We ran harmonic transition-state theory on optB88-vdW//rev-vdW-DF2 on the surface reaction BHF_ads → BF_ads + H_ads on single-crystal Ir(211) (remark: the same calculation in rev-vdW-DF2 missed its lab check on barriers; the saddle is mainly another motion than the bond's breaking) and found that its log₁₀ of the forward rate constant kf (s⁻¹) at 200 °C is 12.5, its log₁₀ of the forward rate constant kf (s⁻¹) at 300 °C is 12.5, its log₁₀ of the forward rate constant kf (s⁻¹) at 400 °C is 12.6 and its log10 of the backward rate constant in site⁻¹ s⁻¹ at 300 °C and unit coverages is 0.7.
We ran LAK on r2SCAN geometries on an In atom (with a share of the trapped electrons; neighbours O at 2.04, 2.15, 2.29 and 2.29 Å; nearest metal Zn at 2.96 Å; 1.92 Å from the defect) at an O vacancy (charge 0; the missing O was bonded to 4 In; nearest metals In at 1.9 Å, In at 2.1 Å, In at 2.2 Å, In at 2.4 Å and Zn at 3.5 Å) in amorphous In-Zn oxide (In:Zn = 1:1) (remark: such values missed their lab check, which had only other elements; a learned potential made the glass; it may ionize in a larger cell) and found that its ¹¹⁵In NMR quadrupolar coupling parameter C_Q is -226 MHz and its η (EFG) is 0.69.
We ran transition-state theory on HSE06-D3(BJ)//r2SCAN+rVV10 on HfCl4 adsorbed on a full inhibitor layer of (dimethylamino)trimethylsilane (bound by SiMe3(NMe2) + H* → SiC3H9* + C2H7N; 2.7 per nm²), less one molecule per cell, on model native oxide of W: a-WO₃, 4.1 OH nm⁻² (1.46 nm² cell, gas at 10 Pa) (remark: not checked against measurements; one patch of a glass that a learned potential made; with estimated vibrations) and found that its log10(equilibrium coverage) of the molecularly adsorbed species at 250 °C, as a fraction of sites and with reactions neglected is -1.8.
When the triply charged cation [V(H₂O)₆]³⁺ in water (octahedral, triplet) is calculated with B3LYP-D4/C-PCM with no outer waters, the bond distance d(O–H) for the H with the most positive atomic charge is 0.973 Å, the zero-point energy (ZPE) is 390.8 kJ/mol, the harmonic V–ligand symmetric stretching frequency is 462 cm^-1 and the CN(V) is 6.